First-principles data

At the DFT-r2SCAN level, Ti3Mo3C2P4 (P-3m1) shows a crystal density of 6.011 g/cm^3, a nearest-neighbor distance averaged over all atoms of 2.347 angstrom, a lattice constant a of 3.168 angstrom, a lattice constant c of 18.41 angstrom and a ⟨dNN⟩ (P site, 6-fold coordination) of 2.469 angstrom.